{"formula": "α-Al2O3", "case": "substitutional S impurity at the O site, total magnetization (μB): 1 for q = +3, 0 for q = +2, metastable minimum for q = +3", "xc": "DD-r2SCAN + one-dimensional multiphonon theory with HSE06 coupling", "remark": "one charge is never the lowest (negative U); the repulsion is overstated; depends on where the coupling is taken; such values missed their lab check badly, and real capture can be far faster", "direct multiphonon capture cross-section at 300 K (hole capture at charge +2) [cm²]": 1.6e-19}
{"formula": "vacancy of Se beside a vacancy of Se across the layer in free-standing monolayer SnSe (puckered)", "xc": "r2SCAN+rVV10", "remark": "one charge is never the lowest in HSE06 (negative U); an unsure charge correction; such values missed their lab check", "transition level above valence band (+2/+1) [eV]": 0.28, "transition level below conduction band (+2/+1) [eV]": 1.11, "transition level relative to the vacuum level (+2/+1) [eV]": -4.37}
{"formula": "amorphous Si3N4", "case": "one Kr atom, at one cell's lowest site, centred 2.24 Å from the nearest atom of the undisturbed glass, closest contact Kr to N 2.58 Å", "xc": "rev-vdW-DF2 on r2SCAN+rVV10 geometries", "remark": "not checked against measurements; a learned potential made the glass", "solution energy (from the free gas, negative if bound) [eV]": 3.50}
{"formula": "H interstitial in amorphous In-Ga-Zn-O (In:Ga:Zn = 3:1:1)", "case": "average over samples", "xc": "DD-PBE0 + transition-state theory with r2SCAN prefactors", "remark": "a learned potential made the glass; the activation energy is too high, to judge by measurements", "log10 of the defect's diffusivity in cm²/s (charge +1, at 100 °C)": -18.6, "log10 of the defect's diffusivity in cm²/s (charge +1, at 200 °C)": -14.9, "log10 of the defect's diffusivity in cm²/s (charge +1, at 300 °C)": -12.5, "log10 of the defect's diffusivity in cm²/s (charge +1, at 400 °C)": -10.9}
{"formula": "NiAs-type NiBi", "sg": "No. 194", "xc": "r²SCAN", "remark": "not checked against measurements", "product ρλ of resistivity and mean free path (constant mean free path, along a) [×10⁻¹⁶ Ω m²]": 8.43, "product ρλ of resistivity and mean free path (constant mean free path, along c) [×10⁻¹⁶ Ω m²]": 10.6, "product ρλ of resistivity and mean free path (constant mean free path, averaged over directions) [×10⁻¹⁶ Ω m²]": 9.04}
{"formula": "C at the (11-21)[1-100] symmetric tilt grain boundary in hcp Ru", "case": "one solute atom per 0.84 nm²", "xc": "r²SCAN", "remark": "this method missed its lab check", "segregation energy from an interstitial site in bulk Ru (negative if bound) (most stable site) [eV]": -0.34}
{"formula": "Pca2_1 HfO2 (110) slab in vacuum (8 cation layers)", "case": "polar axis: c, adsorbed H2O: 5 per face, cell area: 36 Å²", "xc": "r2SCAN+rVV10", "remark": "not checked against measurements", "polar displacement in the film's middle as a share of the bulk's (along the bulk's direction) [%]": 96, "polar displacement of the cations relative to the anions in the film's middle (in-plane magnitude) [Å]": 0.275, "polar displacement of the cations relative to the anions in the film's middle (out-of-plane magnitude) [Å]": 0.000}
{"formula": "a 6-atom In cluster on Si(111), with one H on each top Si atom", "xc": "r2SCAN+rVV10", "remark": "this method missed its lab check; reactions weren't searched for, so a lower one may exist", "energy of a form that breaks surface bonds, relative to the lowest intact form [eV]": 0.02}
{"formula": "H interstitial in amorphous In-Ga-O (In:Ga = 3:1)", "case": "EF at the CBM, referenced to ½H2", "xc": "HSE06", "remark": "a learned potential made the glass; not checked against measurements", "standard deviation over sites of the formation energy (charge +1) [eV]": 0.19}
{"formula": "GeTe", "sg": "No. 160", "case": "polar rhombohedral structure, in tension along [10-10], other stresses relaxed", "xc": "r²SCAN", "strain energy (at 1% tensile strain) [meV/atom]": 0.6, "strain energy (at 1.75% tensile strain) [meV/atom]": 1.7, "strain energy (at 2.1% tensile strain) [meV/atom]": 2.4}
{"formula": "rhombohedral Sb2Te3", "case": "substitutional Hf impurity at the Sb site", "xc": "DD-RSH-CAM", "distance from the Hf atom to its nearest neighbour, Te (charge +1) [Å]": 2.90, "displacement of the Hf atom from the lattice site (charge +1) [Å]": 0.21}
{"formula": "initial complex formed between W(CO)5 and CH3OH in the gas phase before the oxidative-addition step that yields WH(CH3O)(CO)5", "case": "singlet spin state", "xc": "PW6B95-D3(BJ)//ωB97X-D3(BJ)", "remark": "not checked against measurements", "enthalpy at 298 K relative to the separated reactants [kJ/mol]": -96.2}